Calculations on β-Co (spins antiparallel between neighbouring (111) planes) with DFT-PBE (remark: doubtful: it includes the strain energy of another functional's geometry) yield a total energy with respect to the ferromagnetically initialised solution of 181.8 meV per Co atom.
With DFT-PBE, we obtain for ordered Ta0.5Nb0.5Co2 (F-43m, no. 216) (spins antiparallel between neighbouring (001) planes) (remark: doubtful: it includes the strain energy of another functional's geometry) a total energy with respect to the ferromagnetically initialised solution of 1.03 meV per Co atom.